First-principles data

MACE-MPA-0 (machine-learned potential) predicts that Hf3VCo4 in P4/mmm has a Hill-averaged shear modulus G$_{H}$ of 48.09 GPa, an isotropic Young's modulus in the Voigt–Reuss–Hill (VRH) scheme of 130.6 GPa, an elastic stiffness constant C$_{11}$ of 201.5 GPa, an elastic stiffness constant C$_{12}$ of 123.3 GPa, an elastic stiffness constant C$_{13}$ of 130.3 GPa and an elastic stiffness constant C$_{33}$ of 212.1 GPa.

EAM (force field) predicts that hexagonal WAu$_{5}$ in P$\bar{6}$2m has a Hill-averaged shear modulus G$_{H}$ of 29.10 GPa, an isotropic Young's modulus in the Voigt–Reuss–Hill (VRH) scheme of 82.35 GPa, an elastic stiffness constant C$_{11}$ of 205.0 GPa, an elastic stiffness constant C$_{12}$ of 150.6 GPa, an elastic stiffness constant C$_{13}$ of 127.1 GPa and an elastic stiffness constant C$_{33}$ of 237.6 GPa.

PET-OMat-S (machine-learned potential) predicts that cubic Hf$_{3}$Al in Pm$\bar{3}$n (at the lattice parameters of Nb$_{3}$Al) has a Hill-averaged shear modulus G$_{H}$ of 80.31 GPa, an isotropic Young's modulus in the Voigt–Reuss–Hill (VRH) scheme of 210.7 GPa, an elastic stiffness constant C$_{11}$ of 368.7 GPa, an elastic stiffness constant C$_{12}$ of 95.96 GPa, an elastic stiffness constant C$_{44}$ of 55.51 GPa and a Poisson's ratio from the Hill-averaged bulk and shear moduli of 0.312.

MACE-MPA-0 (machine-learned potential) gives monoclinic PtAgRu$_{6}$ in P2/m a Hill-averaged shear modulus G$_{H}$ of 134.9 GPa, an isotropic Young's modulus in the Voigt–Reuss–Hill (VRH) scheme of 342.9 GPa, a Poisson's ratio from the Hill-averaged bulk and shear moduli of 0.271, a v$_{L}$ (polycrystal) of 5.737 km/s, a transverse elastic wave velocity in the polycrystal of 3.218 km/s and a Θ$_{D}$ (elastic) of 437.4 K.

DFT (LDA) predicts that hexagonal KSrSb in P6$_{3}$/mmc has a Hill-averaged shear modulus G$_{H}$ of 19.89 GPa, an isotropic Young's modulus in the Voigt–Reuss–Hill (VRH) scheme of 49.09 GPa, an elastic stiffness constant C$_{11}$ of 59.25 GPa, an elastic stiffness constant C$_{12}$ of 26.56 GPa and an elastic stiffness constant C$_{13}$ of 13.24 GPa.

EAM (force field) gives tetragonal Co$_{5}$PtCu in I4mm a Hill-averaged shear modulus G$_{H}$ of 55.64 GPa, an isotropic Young's modulus in the Voigt–Reuss–Hill (VRH) scheme of 150.6 GPa, an elastic stiffness constant C$_{11}$ of 256.7 GPa, an elastic stiffness constant C$_{12}$ of 102.8 GPa, an elastic stiffness constant C$_{13}$ of 156.2 GPa and an elastic stiffness constant C$_{33}$ of 194.1 GPa.

PET-OMat-S (machine-learned potential) gives tetragonal CrRu$_{8}$ in I4/mmm a Hill-averaged shear modulus G$_{H}$ of 141.7 GPa, an isotropic Young's modulus in the Voigt–Reuss–Hill (VRH) scheme of 362.2 GPa, an elastic stiffness constant C$_{11}$ of 503.1 GPa, an elastic stiffness constant C$_{12}$ of 95.85 GPa, an elastic stiffness constant C$_{13}$ of 216.6 GPa and an elastic stiffness constant C$_{33}$ of 385.5 GPa.

DFT-PBEsol predicts that trigonal NaBaLaBr$_{6}$ in P3 has a Hill-averaged shear modulus G$_{H}$ of 14.07 GPa, an isotropic Young's modulus in the Voigt–Reuss–Hill (VRH) scheme of 36.66 GPa, an elastic stiffness constant C$_{11}$ of 46.35 GPa, an elastic stiffness constant C$_{12}$ of 20.73 GPa and an elastic stiffness constant C$_{13}$ of 25.15 GPa.

vdW-DF2 gives trigonal InAl$_{5}$PSb$_{5}$ in P3m1 a Hill-averaged shear modulus G$_{H}$ of 25.22 GPa, an isotropic Young's modulus in the Voigt–Reuss–Hill (VRH) scheme of 62.74 GPa, an elastic stiffness constant C$_{11}$ of 76.85 GPa, an elastic stiffness constant C$_{12}$ of 24.89 GPa, an elastic stiffness constant C$_{13}$ of 18.94 GPa and an elastic stiffness constant C$_{33}$ of 87.98 GPa.

SevenNet-l3i5 (machine-learned potential) predicts that GaAsO4 in P21/c (on the lattice of ScAsO4) has a Hill-averaged shear modulus G$_{H}$ of 86.65 GPa, an isotropic Young's modulus in the Voigt–Reuss–Hill (VRH) scheme of 209.6 GPa, a Poisson's ratio from the Hill-averaged bulk and shear moduli of 0.210, a v$_{L}$ (polycrystal) of 6.625 km/s, a transverse elastic wave velocity in the polycrystal of 4.016 km/s and a Θ$_{D}$ (elastic) of 598.7 K.

SevenNet-0 (machine-learned potential) gives orthorhombic CuAlS$_{2}$ (copper aluminium disulphide) in Pmn2$_{1}$ a Hill-averaged shear modulus G$_{H}$ of 19.72 GPa, an isotropic Young's modulus in the Voigt–Reuss–Hill (VRH) scheme of 50.59 GPa, a Poisson's ratio from the Hill-averaged bulk and shear moduli of 0.283, a v$_{L}$ (polycrystal) of 4.482 km/s, a transverse elastic wave velocity in the polycrystal of 2.467 km/s and a Θ$_{D}$ (elastic) of 302.5 K.

MACE-MPA-0 (machine-learned potential) predicts that hexagonal KNbSe$_{2}$ in P6$_{3}$/mmc has a Hill-averaged shear modulus G$_{H}$ of 39.50 GPa, an isotropic Young's modulus in the Voigt–Reuss–Hill (VRH) scheme of 99.63 GPa, an elastic stiffness constant C$_{11}$ of 142.2 GPa, an elastic stiffness constant C$_{12}$ of 62.46 GPa, an elastic stiffness constant C$_{13}$ of 29.23 GPa and an elastic stiffness constant C$_{33}$ of 112.1 GPa.

PET-OMAD-S (machine-learned potential) predicts that orthorhombic Ba$_{3}$Sr$_{3}$Zn$_{2}$CdGe$_{3}$ in Imm2 has a Hill-averaged shear modulus G$_{H}$ of 20.53 GPa, an isotropic Young's modulus in the Voigt–Reuss–Hill (VRH) scheme of 50.59 GPa, a Poisson's ratio from the Hill-averaged bulk and shear moduli of 0.232, a v$_{L}$ (polycrystal) of 3.356 km/s, a transverse elastic wave velocity in the polycrystal of 1.983 km/s and a Θ$_{D}$ (elastic) of 210.2 K.

PET-MAD-S 1.6 (machine-learned potential) predicts that orthorhombic Ta$_{7}$W in Cmmm has a Hill-averaged shear modulus G$_{H}$ of 41.93 GPa, an isotropic Young's modulus in the Voigt–Reuss–Hill (VRH) scheme of 114.7 GPa, a Poisson's ratio from the Hill-averaged bulk and shear moduli of 0.368, a v$_{L}$ (polycrystal) of 3.447 km/s, a transverse elastic wave velocity in the polycrystal of 1.575 km/s and a Θ$_{D}$ (elastic) of 202.4 K.

SevenNet-0 (machine-learned potential) predicts that MnNi5Cu6 in Immm has a Hill-averaged shear modulus G$_{H}$ of 46.26 GPa, an isotropic Young's modulus in the Voigt–Reuss–Hill (VRH) scheme of 125.7 GPa, a Poisson's ratio from the Hill-averaged bulk and shear moduli of 0.358, a v$_{L}$ (polycrystal) of 4.892 km/s, a transverse elastic wave velocity in the polycrystal of 2.300 km/s and a Θ$_{D}$ (elastic) of 341.0 K.

DFT-r2SCAN predicts that tetragonal Hg$_{2}$SiSe$_{4}$ in I$\bar{4}$2m (at the lattice parameters of Hg$_{2}$SiS$_{4}$) has a Hill-averaged shear modulus G$_{H}$ of 12.19 GPa, an isotropic Young's modulus in the Voigt–Reuss–Hill (VRH) scheme of 34.07 GPa, an elastic stiffness constant C$_{11}$ of 74.77 GPa, an elastic stiffness constant C$_{12}$ of 37.45 GPa and an elastic stiffness constant C$_{13}$ of 52.51 GPa.

rigid-ion Morse (force field) gives orthorhombic Ca$_{2}$ZnO$_{3}$ in Immm a Hill-averaged shear modulus G$_{H}$ of 65.39 GPa, an isotropic Young's modulus in the Voigt–Reuss–Hill (VRH) scheme of 167.7 GPa, a Poisson's ratio from the Hill-averaged bulk and shear moduli of 0.282, a v$_{L}$ (polycrystal) of 6.999 km/s, a transverse elastic wave velocity in the polycrystal of 3.856 km/s and a Θ$_{D}$ (elastic) of 556.1 K.

PBEsol+D3 gives In2BiAs in P-4m2 a Hill-averaged shear modulus G$_{H}$ of 17.25 GPa, an isotropic Young's modulus in the Voigt–Reuss–Hill (VRH) scheme of 46.22 GPa, an elastic stiffness constant C$_{11}$ of 74.89 GPa, an elastic stiffness constant C$_{12}$ of 29.50 GPa, an elastic stiffness constant C$_{13}$ of 39.95 GPa and an elastic stiffness constant C$_{33}$ of 64.45 GPa.

PBEsol+D3(BJ) predicts that hexagonal ordered Mg$_{0.5}$Zn$_{0.5}$Se in P$\bar{6}$m2 has a Hill-averaged shear modulus G$_{H}$ of 16.47 GPa, an isotropic Young's modulus in the Voigt–Reuss–Hill (VRH) scheme of 45.40 GPa, an elastic stiffness constant C$_{11}$ of 89.45 GPa, an elastic stiffness constant C$_{12}$ of 74.31 GPa, an elastic stiffness constant C$_{13}$ of 36.33 GPa and an elastic stiffness constant C$_{33}$ of 92.13 GPa.

MACE-MPA-0 (machine-learned potential) gives tetragonal Ni$_{4}$In$_{3}$ in I4/mmm (remark: doubtful: it relaxed to a cell whose proportions differ from the given one's by over 8%) a Hill-averaged shear modulus G$_{H}$ of 18.89 GPa, an isotropic Young's modulus in the Voigt–Reuss–Hill (VRH) scheme of 53.28 GPa, an elastic stiffness constant C$_{11}$ of 108.2 GPa, an elastic stiffness constant C$_{12}$ of 101.8 GPa, an elastic stiffness constant C$_{13}$ of 91.53 GPa and an elastic stiffness constant C$_{33}$ of 106.0 GPa.

PET-OMat-S (machine-learned potential) predicts that trigonal ordered Cr$_{3}$Sn$_{0.5}$Si$_{0.5}$ in P3 has a Hill-averaged shear modulus G$_{H}$ of 111.2 GPa, an isotropic Young's modulus in the Voigt–Reuss–Hill (VRH) scheme of 282.0 GPa, a highest zone-center phonon frequency of the computed cell of 395.9 cm⁻¹, a total-energy difference E − E(ordered Pm$\bar{3}$) of -17.03 meV atom⁻¹, a Poisson's ratio from the Hill-averaged bulk and shear moduli of 0.269 and a v$_{L}$ (polycrystal) of 6.815 km/s.

DFT (LDA) predicts that cubic YGaBr$_{6}$ in Fm$\bar{3}$m has a Hill-averaged shear modulus G$_{H}$ of 17.74 GPa, an isotropic Young's modulus in the Voigt–Reuss–Hill (VRH) scheme of 46.10 GPa, an elastic stiffness constant C$_{11}$ of 88.27 GPa, an elastic stiffness constant C$_{12}$ of 13.35 GPa and an elastic stiffness constant C$_{44}$ of 10.19 GPa.

PET-OMat-S (machine-learned potential) predicts that trigonal KWOsO$_{6}$ in P312 has a Hill-averaged shear modulus G$_{H}$ of 23.45 GPa, an isotropic Young's modulus in the Voigt–Reuss–Hill (VRH) scheme of 60.02 GPa, an elastic stiffness constant C$_{11}$ of 155.2 GPa, an elastic stiffness constant C$_{12}$ of 78.35 GPa, an elastic stiffness constant C$_{13}$ of 17.68 GPa and an elastic stiffness constant C$_{33}$ of 28.88 GPa.

MACE-MPA-0 (machine-learned potential) predicts that Nb2RuCo3 in R-3m has a Hill-averaged shear modulus G$_{H}$ of 76.71 GPa, an isotropic Young's modulus in the Voigt–Reuss–Hill (VRH) scheme of 209.3 GPa, an elastic stiffness constant C$_{11}$ of 356.6 GPa, an elastic stiffness constant C$_{12}$ of 205.9 GPa, an elastic stiffness constant C$_{13}$ of 202.7 GPa and an elastic stiffness constant C$_{33}$ of 379.2 GPa.